First-principles data

strained cells' levels (r2SCAN, without spin-orbit coupling) gives In₆Ba₄O₁₃ (Iba2) a CBM deformation potential E_def of 2.7 eV. strained cells' levels (r2SCAN, without spin-orbit coupling) predicts that LaP₂ (Cc) has a CBM deformation potential E_def of 2.6 eV. strained cells' levels (r2SCAN, without spin-orbit coupling) predicts that BeCu₂GeTe₄ (I4̄) has a CBM deformation potential E_def of 3.7 eV. strained cells' levels (r2SCAN, without spin-orbit coupling) predicts that SrIn2As2 (P2/m) has a CBM deformation potential E_def of 3.0 eV. strained cells' levels (r2SCAN, without spin-orbit coupling) gives MgSrK₂Sb₂ (Pmc2₁) a CBM deformation potential E_def of 1.3 eV. strained cells' levels (r2SCAN, without spin-orbit coupling) predicts that Li2MgHfS4 (I-4m2) has a CBM deformation potential E_def of 3.3 eV. strained cells' levels (r2SCAN, without spin-orbit coupling) gives CIPS (InCuP₂S₆) (Cc) a CBM deformation potential E_def of 3.9 eV. strained cells' levels (r2SCAN, without spin-orbit coupling) gives BaGe2O5 (Cmce) a CBM deformation potential E_def of 7.7 eV. strained cells' levels (r2SCAN, without spin-orbit coupling) gives Hf3GeO8 (I-42m) a CBM deformation potential E_def of 2.4 eV. strained cells' levels (r2SCAN, without spin-orbit coupling) gives TlIn5S7 (P21/m) a CBM deformation potential E_def of 1.5 eV. strained cells' levels (r2SCAN, without spin-orbit coupling) predicts that Sn₂P₂Se₆ (P2₁/c) (temperature: 600, bands: hse06, carriers: electrons, doping: 19) has a CBM deformation potential E_def of 0.8 eV. strained cells' levels (r2SCAN, without spin-orbit coupling) gives HfH2S (R3m) a CBM deformation potential E_def of 3.2 eV. strained cells' levels (r2SCAN, without spin-orbit coupling) predicts that ordered InAs₀.₂₅P₀.₇₅ (Amm2) has a CBM deformation potential E_def of 6.4 eV. strained cells' levels (r2SCAN, without spin-orbit coupling) predicts that IrSbTe (P2₁3) has a CBM deformation potential E_def of 1.2 eV. strained cells' levels (r2SCAN, without spin-orbit coupling) predicts that Sb2Te2S (R-3m) has a CBM deformation potential E_def of 5.2 eV. strained cells' levels (r2SCAN, without spin-orbit coupling) gives ordered Mg₀.₂₅Cd₀.₅Zn₀.₂₅Te (I4̄) a CBM deformation potential E_def of 5.1 eV.